Simulation summary

α-cristobalite SiO2(101) with 4.9 single silanols per nm², band of the Hf-Cl stretch of Cl bonded to Hf (one mode per cell) at the reacting site before the step O-HfCl2(OH)* + H2O → O-HfCl(OH)2* + HCl (earlier: HfCl4 binds at O-H and loses Cl as HCl, then H2O replaces the grafted group's Cl with OH, releasing HCl), 1.6 nm² cell
functional: GGA-PBEsol
remark: not checked against measurements; less sure, as it couples to atoms that were held; rough, from few k-points
IIR per cell (in-plane, x + y): 26 km/mol